First-principles data

We ran r2SCAN+U on NiPdO3 [No. 148] and found that its max. atomic moment is 1.65 μ_B, its saturation magnetization is 0.00 T and its ferromagnetic stabilization energy relative to the lowest competing magnetic order is -5.3 meV per magnetic atom. When CuFeSeS [Pna21] is calculated with r2SCAN meta-GGA, the max. atomic moment is 3.36 μ_B, the saturation magnetization is 0.00 T and the ferromagnetic stabilization energy relative to the lowest competing magnetic order is -388 meV per magnetic atom. We ran r2SCAN meta-GGA on Ba2CoSbO6 [No. 139] and found that its max. atomic moment is 2.84 μ_B and its saturation magnetization is 0.00 T. We ran r2SCAN meta-GGA on CoMnF8 [No. 2] and found that its max. atomic moment is 2.32 μ_B, its saturation magnetization is 0.59 T and its ferromagnetic stabilization energy relative to the lowest competing magnetic order is 1 meV per magnetic atom.